A surface O atom (bonded to Si, and to Ga of the adsorbate; accepting an H bond from O; 0.4 Å below the adsorbate-free surface's top heavy atom) beside the adsorbed product of the step O-H* + GaEt3 → O-GaEt2* + C2H6 on α-cristobalite SiO2(101) slab with single (Q3) silanols at a coverage of 4.9 nm⁻² (coverage = 0.61/nm2) was studied in r2SCAN ΔSCF on r2SCAN+rVV10 geometries (remark: its lab check passed, but had no case like this; the product may have lower forms), where its O 1s core-level binding energy (CLBE, from the surface's pre-adsorption vacuum level, aligned to one measured peak) equals 536.37 eV, its O 1s relative binding energy (substrate line set to zero) equals -1.60 eV, its initial-state O 1s chemical shift referenced to the substrate signal equals -1.02 eV and its relaxation contribution to the O 1s chemical shift with respect to the substrate peak equals -0.58 eV.